alpha-quartz SiO2 (P3221), Mg on Si's site next to a vacancy of O, charge -2
functional: r2SCAN meta-GGA
remark: the vacancy's electrons may be shared out unevenly
O Bader charge (mean of 2 atoms, 3.3 Å from defect centre): -1.62 e
Q_O (Bader, single atom at r = 3.4 Å from the defect centre): -1.63 e
Si Bader charge (mean of 2 atoms, 3.6 Å from defect centre): 3.20 e
Q_O (Bader, single atom at r = 3.7 Å from the defect centre): -1.62 e
Q_O (Bader, single atom at r = 3.9 Å from the defect centre): -1.62 e
Q_Si (Bader, single atom at r = 4.1 Å from the defect centre): 3.22 e